1. MgAu5 [P-62m]: PET-OMat-S (machine-learned potential) ΔH$_{f}$ -0.28 eV per atom
2. CaF2-type NiSi$_{2}$, +6.75% shear strain between [110] and [001]: PBEsol (remark: without LO-TO splitting) highest optical phonon frequency at Γ 353 cm⁻¹
3. Ta$_{3}$As [Pm$\bar{3}$n]: BEEF-vdW Poisson's ratio ν$_{H}$ in the Hill approximation 0.300, longitudinal sound velocity v$_{l}$ (polycrystalline) 4.545 km/s, transverse wave speed c$_{T}$ in a polycrystalline solid 2.430 km/s, Debye temperature Θ$_{D}$ from the average sound velocity 313.0 K
4. BaLaCu2Ge2 [P4mm]: HSE06 (remark: without LO-TO splitting) highest optical phonon frequency at Γ 191 cm⁻¹
5. YInO$_{3}$ [Pnma], +0.8% biaxial strain in the (010) plane: r2SCAN+D3(BJ) energy difference ΔE with respect to the unstrained lattice 1.303 meV per atom, average in-plane stress (σ$_{xx}$ + σ$_{yy}$)/2 (tensile > 0) 2.026 GPa
6. ordered SnS$_{1.5}$Se$_{0.5}$ [P$\bar{1}$]: rVV10 ΔH$_{f}$ -0.44 eV per atom
7. MnGaGe [P4/nmm]: PBEsol V/N 14.4 Å^3/atom
8. K$_{2}$MgTiTe$_{4}$ [I$\bar{4}$2m]: r2SCAN ΔH$_{f}$ -1.06 eV per atom
9. NbW$_{3}$ [Fm$\bar{3}$m]: WC theoretical band gap 0.00 eV
10. CrVCoSi [F-43m]: PBEsol elastic stiffness c44 113.0 GPa, Poisson's ratio ν$_{H}$ in the Hill approximation 0.299, longitudinal sound velocity v$_{l}$ (polycrystalline) 7.601 km/s, transverse wave speed c$_{T}$ in a polycrystalline solid 4.073 km/s, Debye temperature Θ$_{D}$ from the average sound velocity 606.7 K
11. ordered W$_{0.25}$Mo$_{0.75}$Se$_{2}$ [P$\bar{6}$m2], -1.5% uniaxial strain along [11-20]: r2SCAN+D3(BJ) lowest q = 0 optical phonon frequency ν$_{opt}$ (minus sign if imaginary) 16.68 cm⁻¹
12. NiPt$_{3}$ [Pm$\bar{3}$m], on the lattice of TaPt3: LDA (remark: without LO-TO splitting) highest optical phonon frequency at Γ 161 cm⁻¹